First-principles data

compound  symmetry  system  functional  remark  result
NbSi₂ (niobium disilicide)  P6₂22  tin diffusion via vacancies, Si sublattice, paired with V_Si, rich limits at the elemental references or the onset of spontaneous vacancy formation, other compounds not considered  r2SCAN  this method missed its lab check; diffusion in real samples may be far faster  E_a for diffusion, equilibrium c_v, Nb-rich 2.23 eV; E_a for diffusion, equilibrium c_v, Si-rich 3.03 eV
wurtzite aluminium nitride  P6₃mc  pair made of zinc at the aluminum position and magnesium at the aluminum position, charge +1, spin 3/2, about C1 symmetry, nucleus: Zn with 4 N at 1.92 to 2.07 Å, part of the defect, 4.92 Å from the atom with the most spin  DD-PBE0 on HSE06 geometries  the ground state is unsure  ⁶⁷Zn quadrupolar coupling constant C_Q -36.5 MHz; Voronoi spin population of the atom 0.102 electrons
regular silicon–oxygen bond near the interface of monoclinic HfO₂(001) on amorphous SiO₂  -  0.6 Å into the amorphous SiO2 from interface 1, total charge 0, reaction: Si-O + HF → Si-F + H-O  r2SCAN+rVV10 + transition-state theory with a kT/h prefactor  one path at one site in one model; the bonds that change differ from those named; an end point may not be fully relaxed; the path dips below its end; not checked against measurements  log10 k_−1 (k_−1 in s⁻¹, reverse step, ZPE-corrected) at 125 °C 0.6; log10 k_−1 (k_−1 in s⁻¹, reverse step, ZPE-corrected) at 400 °C 5.9
clean In-adatom InN(0001)-(2×2) surface  -  neutral B atom on In's site, cell cross-section 1.30 nm² parallel to the surface  r2SCAN+rVV10  its electronic state is in doubt  QTAIM charge of the B atom in the third atomic layer 2.18 e
As dangling bond with one As, one Ga and one In back-bond near the Al₂O₃/As-terminated In₀.₅Ga₀.₅As(001) interface  -  1.3 Å into the In0.5Ga0.5As from interface 1, the upper As-terminated (001) face of In0.5Ga0.5As against Al2O3, total charge 0, reaction: among the atoms of As-H + HCl, a step that breaks As-H and As-H and forms H-H  r2SCAN  one path at one site in one model; a more direct path may be much lower; only H's modes are counted, with one too many at the saddle; not checked against measurements  zero-point energy of the transition state minus that of the reactant state, with hydrogen -0.038 eV; zero-point energy of the transition state minus that of the reactant state, with deuterium -0.027 eV; zero-point energy correction to the reverse barrier for hydrogen 0.012 eV; ΔZPE‡_rev (D) 0.008 eV; zero-point energy contribution to ΔE of reaction, with hydrogen -0.049 eV; ZPE(final state) − ZPE(initial state), D isotope -0.035 eV
trigonal tellurium  P3₁21  boron in an interstitial position  HSE06  an unsure finite-size correction; a lower state may be missing; spin-orbit coupling matters here, and is left out; a charge may not be stable; this method missed its lab check  (+/0) charge transition level below the CBM 0.33 eV; (0/−) charge transition level below the CBM 0.18 eV
a-In–Ga–Zn–O with cation ratio In:Ga:Zn = 1:4:1  -  In atom (bonded to 6 O; 2.92 Å from the defect) at an O vacancy with one H 2.6 Å away (charge -1; as H on metal; the missing O was bonded to 1 In and 2 Ga; the metals nearest to the vacant site are Ga at 1.4 Å, In at 1.9 Å, Ga at 2.1 Å, Zn at 3.1 Å and Ga at 3.4 Å)  HSE06 on r2SCAN geometries  such values missed their lab check, which had only other elements; a learned potential made the glass; metals trap two of the electrons, and in HSE06 such forms are almost never as stable as charge +1  ¹¹⁵In quadrupolar coupling constant C_Q 245 MHz
NiSi₂ (nickel disilicide)  Fm3̄m  copper diffusion via vacancies, occupying the Ni lattice site, associated with a missing Ni atom  r2SCAN  not checked against measurements; an upper bound; activation energies built on it missed their lab check  migration barrier in all three dimensions 3.42 eV; highest saddle-point energy for solute jumps, relative to the most stable solute–vacancy pair 2.67 eV
the reaction SiH4* → SiH3* + H* on Mo(110) precovered with 6.2 I per nm²  -  1.12 nm² cell  harmonic transition-state theory on rev-vdW-DF2  this method missed its lab check on clean surfaces' barriers; any barrier to entering the layer is left out; the saddle is mainly another motion than the bond's breaking  log10 of the reactive sticking coefficient at 300 °C, neglecting site blocking by the layer -2.0
a-InGaZnO₄ cooled at a rate of 3 × 10¹² K/s  -  Zn atom (bonded to 4 O; to 5 O without the defect; 3.70 Å from the defect) at an O vacancy holding two H (charge 0; as two H on metals; the missing O was bonded to 2 In and 2 Zn; nearest metals In at 2.0 Å, Zn at 2.0 Å, Zn at 2.2 Å, In at 2.7 Å and Ga at 3.3 Å)  HSE06 on r2SCAN geometries  such values missed their lab check; a learned potential made the glass  ⁶⁷Zn quadrupole coupling C_Q (eQV_zz/h) 30.1 MHz
hexagonal germanium oxide  -  pair made of hafnium at the germanium position and fluorine at the oxygen position, charge +1, atom: F with 1 Ge at 1.73 Å, part of the defect  HSE06 ΔSCF on r2SCAN geometries  such values missed their lab check, which had only other elements  ΔE_B(F 1s) relative to F_O (q = +1) -2.18 eV
amorphous In-Ga oxide (In:Ga = 1:1)  -  In atom (bonded to 6 O; 3.52 Å from the defect) at an O vacancy holding one H (charge +1; as H on metal; the missing O was bonded to 3 In and 1 Ga; nearest metals In at 2.0 Å, In at 2.1 Å, Ga at 2.4 Å, In at 2.6 Å and In at 3.8 Å)  HSE06 on r2SCAN geometries  such values missed their lab check, which had only other elements; a learned potential made the glass  ¹¹⁵In quadrupolar coupling constant C_Q -83 MHz
S diffusion along the coherent interface of Cu(111) with two sheets of h-BN  -  1:1 supercell match, relative rotation 0°, with the strain (0.7% and 0.7%) applied to BN  rev-vdW-DF2  the same calculation in r2SCAN missed its lab check; an idealized interface  Arrhenius activation energy for diffusion along [1̄01], including any point-defect formation term 0.90 eV; Arrhenius activation energy for diffusion along [12̄1], including any point-defect formation term 0.90 eV; activation energy in the easiest direction minus the bulk value -0.53 eV; activation energy in the easiest direction minus the bulk value, plus the segregation energy -1.81 eV
hydroxylated (1̄11)-oriented monoclinic HfO₂ surface with 2.3 × 10¹⁴ terminal and 2.3 × 10¹⁴ bridging OH per cm²  -  band of the C-C stretch of CH3 bonded to C (mixed with the C-C stretch of CH2 bonded to C and Si; one mode per cell) at the reacting site after the step O-H* + Si(nPr)Cl3 → O-Si(nPr)Cl2* + HCl, cell covering 1.3 square nanometres  PBEsol  not checked against measurements; the product may have lower forms; rough, from few k-points  IR band intensity per simulation cell (sum over both field directions parallel to the surface) 11 km/mol
a-In–Ga–Zn–O with cation ratio In:Ga:Zn = 3:2:1  -  O atom (bonded to 2 In and 1 Ga; 2.78 Å from the defect) at an O vacancy holding two H (charge +2; as one H on metal and a hydroxyl; the missing O was bonded to 2 In and 2 Ga; nearest metals Ga at 1.7 Å, In at 2.3 Å, In at 2.4 Å, Ga at 2.6 Å and In at 3.5 Å)  LAK on r2SCAN geometries  such values missed their lab check; a learned potential made the glass  ¹⁷O QCC (C_Q) 5.79 MHz
reaction NiCp(NO)(g) + 5/2 SiH2I2(g) → NiSi(s) + cyclo[CH(SiI3)CHCHCHCH](g) + 1/2 SiI2(g) + 1/2 I2(g) + NH3(g) + H2O(g)  -  -  r2SCAN+rVV10//rev-vdW-DF2  this method missed its lab check, putting depositions too far uphill  electronic reaction energy ΔE_r -3.40 eV; reaction Gibbs energy at 200 °C with all gaseous species at partial pressures of 1 bar -3.25 eV; reaction Gibbs energy at 300 °C with all gaseous species at partial pressures of 1 bar -3.29 eV; reaction Gibbs energy at 400 °C with all gaseous species at partial pressures of 1 bar -3.34 eV